Computed values

compound & space group & method & result \\
\hline
ZnPu2F8 & C2/m & r2SCAN & energy above hull (E_hull) 89 meV atom⁻¹; atomization energy per atom 5.03 eV per atom; D_calc 7.28 g/cm3; formation enthalpy with spin-orbit coupling -3.644 eV per atom \\
MnCuAu6 intermetallic & C2/m & r2SCAN & maximum local spin magnetic moment μ_spin within a sphere 4.32 μB \\
lanthanum gold nitride (La3AuN) & P4/mbm & r2SCAN+rVV10 & average QTAIM charge of La 1.32 e; average QTAIM charge of Au -2.13 e; average QTAIM charge of N -1.84 e \\
lithium protactinium oxide (Li2PaO3) & Cmmm & r2SCAN & E_form -2.9 eV per atom \\
sodium manganese zirconium fluoride (NaMnZr2F11) & C2/m & r2SCAN + spin-orbit coupling & magnetic anisotropy energy density 0.014 MJ/m³; magnetocrystalline energy 0.019 meV per magnetic atom \\
Sr4MgIn & C2/c & r2SCAN & mean atoms-in-molecules (AIM) basin volume for Sr 31.3 Å3; mean atoms-in-molecules (AIM) basin volume for Mg 63.8 Å3; mean atoms-in-molecules (AIM) basin volume for In 79.6 Å3 \\
Rb2Y2Te3S & P3m1 & r2SCAN+rVV10 & normalized first moment of the occupied Te 5p projected density of states about the VBM -1.78 eV; sulfur 3p occupation number per atom 5.0; normalized first moment of the occupied S 3p projected density of states about the VBM -2.72 eV \\
Sc6IrAl5 & Cmmm & r2SCAN & E_form -0.6 eV per atom \\
calcium platinum antimonide (Ca2Pt2Sb) & C2/c & r2SCAN & ρ × λ (worst axis) 59.6 ×10⁻¹⁶ Ω m² \\
NbSI & F-43m & r2SCAN+rVV10 & net spin moment 0.2 μB per atom \\
potassium barium neptunium selenide (K3Ba2NpSe6) & C2/m & r2SCAN+rVV10 & average QTAIM charge of K 0.80 e; average QTAIM charge of Ba 1.43 e; average QTAIM charge of Np 1.92 e; average QTAIM charge of Se -1.20 e \\
Li3PaBr2Cl6 & C2/m & r2SCAN+rVV10 shifted to the HSE06 gap & computed onset energy in excess of the band gap Eg 0.04 eV; absorption threshold for vertical transitions at α = 10 μm⁻¹ 3.41 eV; absorption coefficient at 589 nm from direct transitions 0.00 per μm; theoretical maximum power conversion efficiency of a 0.5 μm thick solar cell from direct absorption 8.5 % \\
C20H20N4O6S2 & P-1 & r2SCAN + spin-orbit coupling & spin splitting of the valence band 0.00 meV; linear-in-k valence-band spin-splitting parameter 0.00 eV Å; CB spin splitting 0.00 meV; spin-splitting coefficient α for conduction electrons 0.00 eV Å \\
TbZnPO & R-3m & r2SCAN & E_form -2.1 eV per atom \\
C11H12Cl2N2OS2 & P-1 & r2SCAN+rVV10 & average QTAIM charge of C 0.19 e; average QTAIM charge of H 0.08 e; average QTAIM charge of O -1.22 e; average QTAIM charge of N -0.86 e; average QTAIM charge of S 0.18 e; average QTAIM charge of Cl -0.23 e \\
Nb2CuIn intermetallic & P4/mmm & r2SCAN & absorption cross section per particle volume (C_abs/V) for a small sphere immersed in water, 400 to 700 nm 13 μm²/μm³; absorption cross section per particle volume (C_abs/V) for a small sphere immersed in water, 700 to 1350 nm 5.6 μm²/μm³ \\